Simulation summary

- gaseous MoF5(NHtBu)⁻, doublet, anion of: (tert-butylamido)pentafluoromolybdenum: ωB97X-D3(BJ) highest Hirshfeld spin population on one F atom 0.06, Hirshfeld spin population on the tert-butylamido ligand 0.00
- 4H-silicon carbide, F–N defect pair (F_{i}–N_{C}), most stable geometry for each charge state: DD-r2SCAN (remark: not checked against measurements) lowest principal value of the elastic dipole (positive if it expands the crystal) (charge 0) 7.5 eV, middle principal value of the elastic dipole (positive if it expands the crystal) (charge 0) 8.7 eV, highest principal value of the elastic dipole (positive if it expands the crystal) (charge 0) 9.1 eV
- gas-phase reaction Ge(SiCl3)Cl3 → GeCl3 + SiCl3: a collision-limit estimate on ωB97M-V//PBE0-D3(BJ) (remark: not checked against measurements) log10 of an upper bound on the high-pressure rate constant in s⁻¹ (200 °C) -11.4, log10 of an upper bound on the high-pressure rate constant in s⁻¹ (300 °C) -5.9, log10 of an upper bound on the high-pressure rate constant in s⁻¹ (400 °C) -2.1
- Si(111), with one H on each top Si atom, reaction Si-H* + InMe3 → Si-InMe2* + CH4 (ligand exchange on a hydrogen-ended surface), 1.15 nm² cell: r2SCAN+rVV10 (remark: its k-points omit Γ, so the gap may be too wide) lowest unoccupied level of the slab (after the step, with any gaseous product gone, relative to vacuum) -3.39 eV
- one Fe atom on free-standing pristine monolayer 1T-ZrS2: r2SCAN+rVV10 (remark: not checked against measurements) barrier to pass through the sheet from where it lands 2.81 eV
- Te monovacancy in a free-standing GaTe monolayer: HSE06 (remark: such values missed their lab check) transition level above valence band (+2/+1) 0.11 eV, transition level below conduction band (+2/+1) 2.07 eV, transition level relative to the vacuum level (+2/+1) -5.62 eV, transition level above valence band (+1/0) 0.23 eV, transition level below conduction band (+1/0) 1.95 eV, transition level relative to the vacuum level (+1/0) -5.50 eV
- low quartz (silica), H–N defect pair (H_{i}–N_{O}), charge 0, C1 symmetry, local vibrational mode: the 2nd highest of 3, a bend or wag of H across its bond to N: r2SCAN (remark: may lie within the host's longitudinal optical band) isotope shift of the harmonic wavenumber (¹⁵N in place of ¹⁴N at the defect's N) -12.5 cm-1
- PtSi in Pnma, free-standing 0.86 nm diameter [010] nanowire, 14 atoms per repeat, as Pt7Si7, 300 K, current along the wire: PBEsol on rescaled r2SCAN geometries (remark: not checked against measurements; partly reconstructed from the ideal cut) ballistic conductance (Fermi level shifted by -0.2 eV) 4.79 G₀, ballistic conductance (Fermi level shifted by -0.1 eV) 3.65 G₀, ballistic conductance (Fermi level shifted by +0.1 eV) 3.10 G₀, ballistic conductance (Fermi level shifted by +0.2 eV) 3.77 G₀
- Li2Rh3B2 in Pbam, no. 55, r²SCAN meta-GGA geometry, axes labelled b, a, c from longest to shortest: HSE06 mean Fermi velocity 8.20 ×10⁵ m/s
- IGZO (InGaZnO4) in P2/m, no. 10, Li–F defect pair (Li_{Zn}–F_{O}), Ga and Zn ordered in rows, charge 0, on the O site with 1 Zn at 1.98 Å and 3 In at 2.15 to 2.17 Å, atom: Li with 4 O at 1.94 to 2.18 Å and 1 F at 2.10 Å, part of the defect: HSE06 ΔSCF on r2SCAN geometries (remark: such values missed their lab check, which had only other elements) core-level Li 1s binding-energy shift (relative to Li on Zn's site at charge -1) 0.60 eV
- polar orthorhombic (Pca21) ZrO2 with Ga on 6.25% of the cation sites and compensating vacancies on 1.56% of the O sites, ε_biax = -1%, (001) film, one Zr30Ga2O63 SQS, monodomain, axes: 1 long, 3 along P (P = 0 in fluorite): PBEsol (remark: not checked against measurements) elastic constant C44 66 GPa, elastic constant C55 63 GPa, elastic constant C66 104 GPa
- freestanding nanosheet of polar Pmn2_1-phase HfO2 with (011) faces and 8 cation layers, indexed to lattice parameters 3.4, 5.1 and 3.8 Å, clean slab, sides designated by its bulk-truncated polarization: r2SCAN+rVV10 (remark: not checked against measurements; the film left that phase as it relaxed, and what it became depends on the search; the phase may yet survive in DFT; a lower form may have been missed) mean cation Bader charge in cation layer 1 (counted from the polarization's positive face) 2.63 e, mean cation Bader charge in cation layer 2 (counted from the polarization's positive face) 2.66 e, mean cation Bader charge in cation layer 3 (counted from the polarization's positive face) 2.66 e, mean cation Bader charge in cation layer 4 (counted from the polarization's positive face) 2.66 e, mean cation Bader charge in cation layer 5 (counted from the polarization's positive face) 2.66 e, mean cation Bader charge in cation layer 6 (counted from the polarization's positive face) 2.66 e
- the gas-phase ligand exchange CuCl + Al(N(CH3)2)3 → Cu(N(CH3)2) + Al(N(CH3)2)2Cl: collision-limit rate theory on PBE0-D3(BJ)//ωB97X-D3(BJ) (remark: not checked against measurements; no saddle was found, and the real rate may be far lower; the pair may be trapped as a complex) log10 of an upper bound on the rate constant in cm³ molecule⁻¹ s⁻¹ (100 °C, high-pressure limit) -16.4, log10 of an upper bound on the rate constant in cm³ molecule⁻¹ s⁻¹ (200 °C, high-pressure limit) -14.5, log10 of an upper bound on the rate constant in cm³ molecule⁻¹ s⁻¹ (300 °C, high-pressure limit) -13.3, log10 of an upper bound on the rate constant in cm³ molecule⁻¹ s⁻¹ (400 °C, high-pressure limit) -12.4
- the gas-phase dissociation WOI → WI + O: CCSD(T)//ωB97X-D3(BJ) (remark: not checked against measurements; some of this molecule's thresholds have a large triples correction) bond dissociation energy at 0 K 7.54 eV
- a C dangling bond (backed by three Si, a C adatom over a second-layer C) near the interface of nitrided SiO2 on the polar faces of 4H-SiC, 0.5 Å into the amorphous SiO2 from interface 1, the Si face, (0001), of 4H-SiC against nitrided SiO2, total charge +1, reaction: C-H + H on an anion → bare C + H2: HSE06 (remark: one path at one site in one model; the bonds that change differ from those named; an end point may not be fully relaxed; more than one step, with one saddle converged; this method missed its lab check) energy of the transition state relative to the neutral dangling bond alone, H2 in the gas and a hole at the valence edge of 4H-SiC -1.59 eV
- hydroxylated β-Ga2O3(010) surface with 5.8 terminal and 5.8 bridging OH groups per nm², Hf atom (in C6H18HfN3; bonded to 3 N, and to 4 O of the surface) of the adsorbed product of the step O-H* + Hf(NMe2)4 → O-Hf(NMe2)3* + HNMe2, at a coverage of 0.73/nm²: r2SCAN ΔSCF on r2SCAN+rVV10 geometries (remark: not checked against measurements; the product may have lower forms; less sure for a transition metal in a compound) core-level Hf 4f7/2 binding-energy shift (relative to Hf bonded to 4 N in gaseous Hf(NMe2)4) 0.30 eV, initial-state part of the Hf 4f7/2 shift (relative to Hf bonded to 4 N in gaseous Hf(NMe2)4) 1.12 eV, final-state (screening) part of the Hf 4f7/2 shift (relative to Hf bonded to 4 N in gaseous Hf(NMe2)4) -0.82 eV
- clean (110) surface of molybdenum, reaction RuCp2 → C10H9Ru* + H* (by C-H scission; RuCp2 = bis(cyclopentadienyl)ruthenium), 1.12 nm² surface unit cell: rev-vdW-DF2//r2SCAN+rVV10 (remark: r2SCAN+rVV10 missed its lab check on barriers; crowded by its periodic images) transition-state energy (relative to the separated reactants) -2.99 eV
- amorphous Ga-Zn oxide (Ga:Zn = 1:2), Zn atom (neighbours O at 1.91, 1.98 and 2.11 Å; nearest metal Ga at 3.05 Å; 2.01 Å from the defect) at an O vacancy (charge +1; the missing O was bonded to 1 Ga and 2 Zn; nearest metals Ga at 1.7 Å, Zn at 2.0 Å, Zn at 2.3 Å, Ga at 3.2 Å and Ga at 3.5 Å): LAK on r2SCAN geometries (remark: not checked against measurements; a learned potential made the glass; the isotropic part lacks core polarization; this form is never the stable one in HSE06) isotropic ⁶⁷Zn hyperfine coupling 112 MHz, principal ⁶⁷Zn hyperfine value (smallest in size) 105 MHz, principal ⁶⁷Zn hyperfine value (middle in size) 107 MHz, principal ⁶⁷Zn hyperfine value (largest in size) 124 MHz
- gas-phase ion-pair formation e⁻ + GaCl(NMe2) → Ga(NMe2)⁺ + Cl⁻ + e⁻: ωB97M-V//ωB97X-D3(BJ) (remark: not checked against measurements) thermochemical threshold energy at 0 K 6.20 eV
- amorphous Al2O3 with 7.2 OH per 100 Å² of surface, reaction O-H* + AlMe2(OiPr) → O-AlMe2* + iPrOH (AlMe2(OiPr) = isopropoxodimethylaluminium) at a full inhibitor layer of acetylacetone (enol) (bound by Hacac + OH* → C5H7O2* + H2O; 3.6 per nm²), less one molecule per cell,, cell footprint 1.11 nm², gas pressure set to 10 Pa: transition-state theory on ωB97M-V//r2SCAN+rVV10 (remark: not checked against measurements; from a constrained structure, not a true saddle; one patch of a glass that a learned potential made; the slab has a lower form; with estimated vibrations) log10 of the net rate per site in s⁻¹, ignoring competing reactions (150 °C) 4.4, log10 of the net rate per site in s⁻¹, ignoring competing reactions (250 °C) 4.3, log10 of the net rate per site in s⁻¹, ignoring competing reactions (350 °C) 4.2
- LiRuGa2 in Fm-3m, no. 225, single-crystalline, specularity parameter p = 0, average over crystal orientations: RPBE + a Boltzmann size-effect model (remark: not checked against measurements; its bulk resistivity comes from a calculation that missed its lab check) thin-film resistivity at 295 K (5 nm thick) 29.2 μΩ cm, thin-film resistivity at 295 K (10 nm thick) 24.8 μΩ cm, thin-film resistivity at 295 K (20 nm thick) 22.6 μΩ cm, thin-film resistivity at 295 K (50 nm thick) 21.4 μΩ cm
- W on Zr's site in a stack of orthorhombic Hf0.5Zr0.5O2 between W(001) electrodes with 6.0 more O per nm², 2.6 Å from the electrode's outer plane at interface 1, at a site bonded to 7 O, 7.5×10¹³ per cm²: r2SCAN (remark: one site in one model; only its sign was checked against measurements) shift of the electron barrier (positive if the effective work function rises) -0.04 eV
- formation of H* and O* from OH* on the Si-terminated (021) plane of C49-type TiSi2 (axis convention a < c < b): r2SCAN+rVV10//rev-vdW-DF2 (remark: the same calculation in rev-vdW-DF2 missed its lab check) activation barrier from the adsorbed reactant 1.02 eV
- zinc blende GaN with Ca on 16.7% of the cation sites and Ta on 8.33% of the cation sites, stress-free, one quasi-random Ga36Ca8Ta4N48 cell: HSE06 on r2SCAN+rVV10 geometries (remark: not checked against measurements) energy relative to the wurtzite phase 95.6 meV per formula unit
- CaF2 in Fm-3m, Ge on Ca's site: r2SCAN with HSE06 band edges (remark: a further charge may be stable) highest stable charge 2 e
- bare Cu(111), pinacolborane adsorbed, 0.88 nm² cell: optB88-vdW//r2SCAN+rVV10 (remark: not checked against measurements) molecular adsorption energy (negative if bound) -0.61 eV
- N_O-H complex near the amorphous Al2O3/bixbyite In2O3(001) interface, 0.1 Å inside the bixbyite In2O3 layer, measured from interface 1: HSE06 (remark: one site in one model; the passivant doesn't stay bonded at the defect) net spin moment (charge state +2) 0.00 μB
- perovskite LaScO3, (001) film at +2% biaxial strain, space group P21/m, pseudocubic axes a ≤ b: LDA (remark: the same calculation in r2SCAN+rVV10 missed its lab check; r2SCAN+rVV10 missed a lab check of how strain shifts anatase's soft mode) soft-mode frequency along a 151 cm-1, soft-mode frequency along b 128 cm-1, soft-mode frequency along c 151 cm-1, soft-mode share of the ionic permittivity along a 0.38, soft-mode share of the ionic permittivity along b 0.57, soft-mode share of the ionic permittivity along c 0.23
- polar orthorhombic (Pca21) HfO2 with Ca on 3.12% of the cation sites and compensating vacancies on 1.56% of the O sites, (001) film at -2% biaxial strain, one quasi-random Hf31CaO63 cell, uniform polarization reversal with the polar and spacer layers swapping roles: r2SCAN+rVV10 (remark: not checked against measurements) switching barrier 81.3 meV per formula unit, energy of the reversed state relative to the start, with the dopants left in place 24.1 meV per formula unit, spontaneous polarization (half the charge switched along c) 56.0 μC/cm²
- BaRhIn2 in Cmcm, no. 63, r2SCAN cell and atomic positions, with b > c > a: PBEsol ballistic conductance per area (across the (111) plane) 0.420 ×10¹⁵ S/m²
- gas-phase ion-pair formation e⁻ + BMe2F → BMeF⁺ + CH3⁻ + e⁻: CCSD(T)//ωB97X-D3(BJ) (remark: not checked against measurements) thermochemical threshold energy at 0 K 11.36 eV
- ZB gallium arsenide, C–As defect pair (C_{As}–As_{Ga}), charge -1, C3v symmetry, local vibrational mode: the highest of 2, 2-fold degenerate: HSE06 at r2SCAN's lattice (remark: the cell may be too small) harmonic wavenumber (64-site cell, one k-point) 545 cm-1